First-principles data

| Crystal | Space group | Case | Method | Remark | Result |
|---|---|---|---|---|---|
| hexagonal boron nitride | - | defect pair of substitutional beryllium on the boron site and substitutional silicon on the boron site, at the measured lattice, charge +1, spin 1/2, about C1 symmetry, nucleus: N with 3 B at 1.42 to 1.45 Å, 2.45 Å from the atom with the most spin | DD-PBE0 on HSE06 geometries | - | isotropic part of the nitrogen-14 hyperfine tensor 1.90 MHz; dipolar hyperfine coupling T of ¹⁴N (A∥ = A_iso + 2T) 2.66 MHz; ¹⁴N quadrupole coupling constant e²qQ/h -0.51 MHz; N↑ − N↓ in the atom's Voronoi cell 0.051 electrons |
| wurtzite aluminium nitride | - | defect pair of substitutional calcium on the aluminum site and substitutional titanium on the aluminum site, charge -1, spin 1/2, about Cs symmetry, nucleus: N with 3 Al at 1.86 to 1.87 Å and 1 Ti at 2.05 Å, 2.05 Å from the atom with the most spin | HSE06 | - | isotropic part of the nitrogen-14 hyperfine tensor -2.95 MHz; dipolar hyperfine coupling T of ¹⁴N (A∥ = A_iso + 2T) 1.27 MHz; N↑ − N↓ in the atom's Voronoi cell 0.029 electrons; local s-channel spin population (PAW-sphere projection) -0.001 electrons; p-orbital spin population in the atom's PAW sphere 0.003 electrons |
| wurtzite gallium(III) nitride | P6₃mc | defect pair of substitutional tin on the gallium site and a missing gallium atom, charge 0, spin 1, about Cs symmetry, nucleus: N with 3 Ga at 1.92 to 1.93 Å, with the most spin, mean of 2 alike | PBEsol on HSE06 geometries | - | isotropic part of the nitrogen-14 hyperfine tensor 12.3 MHz; dipolar hyperfine coupling T of ¹⁴N (A∥ = A_iso + 2T) 15.2 MHz; ¹⁴N quadrupole coupling constant e²qQ/h 2.65 MHz; N↑ − N↓ in the atom's Voronoi cell 0.677 electrons |
| beta-trisilicon tetranitride | - | substitutional silver on the silicon site, charge -2, spin 1/2, about Cs symmetry, nucleus: N with 2 Si at 1.66 to 1.67 Å and 1 Ag at 2.04 Å, 2.04 Å from the atom with the most spin | HSE06 | - | isotropic part of the nitrogen-14 hyperfine tensor 45.5 MHz; dipolar hyperfine coupling T of ¹⁴N (A∥ = A_iso + 2T) 15.2 MHz; ¹⁴N quadrupole coupling constant e²qQ/h -3.02 MHz; EFG asymmetry parameter η 0.71; N↑ − N↓ in the atom's Voronoi cell 0.298 electrons; local s-channel spin population (PAW-sphere projection) 0.019 electrons |
| sinoite (disilicon dinitride oxide) | - | substitutional cobalt on the silicon site, charge +1, spin 3, about C1 symmetry, nucleus: N with 2 Si at 1.72 to 1.73 Å and 1 Co at 1.80 Å, 1.8 Å from the atom with the most spin | r²SCAN on HSE06 geometries | in a test radical the isotropic part was over 25% off the all-electron value | isotropic part of the nitrogen-14 hyperfine tensor 7.52 MHz; dipolar hyperfine coupling T of ¹⁴N (A∥ = A_iso + 2T) 1.57 MHz |